DFT results

Rb2Ag2GeSe4 [#70] by r2SCAN + SOC → spin splitting of the valence band 0.00 meV, spin-splitting parameter α of the valence band 0.00 eV Å, SOC-induced conduction-band spin splitting 0.00 meV, k-linear conduction-band spin-splitting coefficient 0.00 eV Å
Ni5SbP [#123] by HSE06 → largest absolute integrated magnetization in any Ni atomic sphere 0.30 μB
Co5Pd [#12] by r2SCAN → product of resistivity and electron mean free path along the least favourable axis 8.84 ×10⁻¹⁶ Ω m², spin polarization P of the electric current 58 %
Co3Ir [P63/mmc] by r2SCAN → DOS(E_F) 0.76 per eV per atom
Na6GeI8 [Fm-3m] by r2SCAN+rVV10 → electron band mass 0.55 mₑ
La10Ga3As3 [#189] by r2SCAN → number of interstitial electrons per formula unit 0.31
Sr3ZrTi2O9 [C2/m] by r2SCAN → average volume of strontium atoms by Bader partitioning 15.9 Å³, average volume of zirconium atoms by Bader partitioning 9.6 Å³, average volume of titanium atoms by Bader partitioning 6.8 Å³, average volume of oxygen atoms by Bader partitioning 13.1 Å³
Bi2Cu2InO4S2 [#139] by r2SCAN+rVV10 → electric field gradient (EFG) V_zz at oxygen nuclei -3.77 ×10²¹ V/m², EFG asymmetry parameter η at the O site 0.70, magnitude of C_Q(O) 2.33 MHz, highest-frequency O NQR line 0.648 MHz, electric field gradient (EFG) V_zz at sulfur nuclei -3.85 ×10²¹ V/m², EFG asymmetry parameter η at the S site 0.00
Sc2NiAg [#225] by r2SCAN → wavelength of the dip in reflectivity 420 nm, dip reflectivity R_dip 34 %
SrMg2(PO4)2 [#147] by r2SCAN → band gap pressure coefficient 49.3 meV/GPa, calculated dE_g/d ln V -4.02 eV, calculated direct-gap volume deformation potential a_V -4.02 eV, bulk modulus 81.5 GPa
C12H32O22Yb2 [P-1] by r2SCAN+rVV10 → magnitude of m_s(Yb) with SOC 0.87 μB, net spin magnetisation including spin-orbit coupling 0.92 μB per formula unit
Li3Ce2USe6 [#12] by HSE06 → calculated band-gap energy 0.98 eV
Ba2NdMoO6 [#12] by r2SCAN+U → ⟨q_Bader⟩(Ba) 1.58 e, ⟨q_Bader⟩(Nd) 2.15 e, ⟨q_Bader⟩(Mo) 2.67 e, ⟨q_Bader⟩(O) -1.33 e
CuMg14MnO16 [Pmmm] by r2SCAN+U → mean atomic volume 9.4 Å^3/atom
BaZrN2 [P4/nmm] by r2SCAN → band gap pressure coefficient -12.6 meV/GPa, calculated dE_g/d ln V 1.33 eV, calculated direct-gap volume deformation potential a_V 1.32 eV, bulk modulus 106 GPa
BaSrMg2Ge2 [P4mm] by r2SCAN → magnitude of C_Q(Sr) 28.0 MHz, highest-frequency Sr NQR line 4.67 MHz, electric field gradient (EFG) V_zz at magnesium nuclei -0.16 ×10²¹ V/m², EFG asymmetry parameter η at the Mg site 0.89, magnitude of C_Q(Mg) 0.752 MHz, highest-frequency Mg NQR line 0.203 MHz